First-principles data

formula	space group	functional	remark	conduction-band effective mass [m_0]
Ba3HfZrO7	No. 63	r²SCAN	-	0.54
Ti3Ni3PtBi4	No. 8	GGA-PBEsol	doubtful: the gap is so narrow that the bands may be inverted	0.57
TlGa3S4	No. 97	GGA-PBEsol	doubtful: the gap is so narrow that the bands may be inverted	0.35
MgCuP	F-43m	optB88-vdW	-	0.10